optB88-vdW run on orthorhombic Mg3ZnTe2Se2 (Cmmm) (remark: doubtful: it includes the strain energy of another functional's geometry) finished: ΔH_mix relative to Mg3ZnTe4 (Cmmm) and Mg3ZnSe4 (Cmmm) = 33.43 meV atom⁻¹
HSE06+D3(BJ) run on trigonal K2Pb2Si2O7 (P-3), (10-10)-oriented surface, 9.9 Å film finished: calculated lowest direct bandgap = 4.367 eV
r²SCAN run on marcasite-type osmium diphosphide (Pnnm), (010)-oriented surface, 8.8 Å film finished: surface energy per unit area = 2.03 J m-2
r²SCAN run on orthorhombic HfTiZr2O8 (C222) finished: calculated largest spacing between adjacent energy levels near the Fermi level = 3.450 eV, calculated electronic gap between occupied and empty levels = 3.450 eV
r²SCAN+D3(BJ) run on 2H-stannic sulfide (P-3m1), ultrathin sheet, 2 layers finished: electron affinity = 5.21 eV [lab value: SnS2 (P-3m1): electron affinity = 4.16 eV (single crystal, 300 K, slight surface contamination, possible band bending, XPS and IPES)]
PBEsol run on monoclinic CuCrO2 (copper(I) chromite) (C2/m), tin at the chromium position (Sn_{Cr}), 1 in 8 finished: length of lattice vector a = 5.044 Å, b-axis length = 3.000 Å, unit-cell edge length c = 5.996 Å, average nearest-neighbor distance at the 6-coordinate dopant site = 2.091 Å, relative change in volume per atom = 4.024 %
PET-OMat-S (machine-learned potential) run on orthorhombic La2Ti2O7 (lanthanum dititanate) (Cmc21), yttrium at the lanthanum position (Y_{La}) (12-fold site), 1 in 8 finished: substitutional energy = -0.13 eV
PBEsol run on cubic Ca6Pb2NSe (Fm-3m), chlorine at the selenium position (Cl_{Se}), 1 in 4 (remark: doubtful) finished: density of states within about 0.4 eV of the Fermi energy = 0.290 states/eV per atom
PBE run on monoclinic PtNiGe2 (P21/m), (010)-oriented surface, 7.2 Å film (remark: doubtful: it includes the strain energy of another functional's geometry) finished: surface energy per unit area = 1.28 J m-2
WC+SOC run on α-moly disilicide, (001)-oriented surface, 3.9 Å film finished: density of states within about 0.2 eV of the Fermi energy = 1.133 states/eV per atom
HSE06 run on BiSbTe3, ultrathin sheet finished: calculated largest spacing between adjacent energy levels near the Fermi level = 1.127 eV, calculated electronic gap between occupied and empty levels = 1.127 eV
HSE06@PBE run on rhombohedral InAl3O6 (R3), neutral indium-on-aluminum antisite (In_{Al}) (site 2 of 3), 40-atom cell finished: calculated largest spacing between adjacent energy levels near the Fermi level = 5.239 eV, calculated electronic gap between occupied and empty levels = 5.239 eV
PBEsol run on In4Te3 (R-3m), As substituting for In (next to 6 Te), 1 in 16 finished: density of states within about 0.4 eV of the Fermi energy = 0.402 states/eV per atom
r²SCAN run on monoclinic LiCoF4 (P21/c) (remark: not the ground state) finished: formation energy per atom = -2.52 eV/atom
LDA run on rhombohedral chromic chloride, neutral vacant chlorine site (Va_{Cl}), 32-atom cell (remark: doubtful) finished: total spin moment m_s of the cell = 0.036 μB, largest local spin magnetic moment μ_spin = 3.139 μB
PET-OMat-S+D3(BJ) (machine-learned potential) run on trigonal MgZnTe2 (P3m1) finished: volume per atom = 30.6 Å^3/atom
HSE06@PBE run on GaAlN2, (11-20) film, about 8 Å thick, with In for the outermost Ga finished: ionization potential = 5.99 eV
PBE run on cubic CoSb3 (cobalt triantimonide) (Im-3) finished: length of lattice vector a = 9.111 Å [lab value: a = 9.036 Å (skutterudite)]
LDA run on monoclinic SiGe (C2/m), (001)-oriented surface, 20.1 Å film, hydrogen-capped finished: calculated lowest direct bandgap = 0.975 eV
PBE run on half-Heusler MnCoSb (F-43m), copper at the cobalt position (Cu_{Co}), 1 in 8 finished: length of lattice vector a = 5.848 Å, average nearest-neighbor distance at the 8-coordinate dopant site = 2.586 Å, relative change in volume per atom = 1.494 %
PBE run on trigonal Al2PAs (P3m1), (11-20)-oriented surface, 15.7 Å film finished: ionization potential = 5.39 eV
LAK run on tetragonal Zn4GeSiO8 (I-4), neutral vacant oxygen site (Va_{O}) (next to 1 Si), 28-atom cell, from the pure elements (remark: doubtful: it includes the strain energy of another functional's geometry) finished: defect formation enthalpy ΔH_f = 5.45 eV
LDA run on tetragonal WCrN2 (I4mm), (110)-oriented surface, 3.9 Å film (remark: doubtful: the k-mesh, or the interpolation on it, may be too coarse) finished: density of states within about 0.2 eV of the Fermi energy = 0.488 states/eV per atom
HSE06@PBE run on triclinic Mg3Zn5Se6Te2 (P1) finished: calculated VBM–CBM gap = 2.23 eV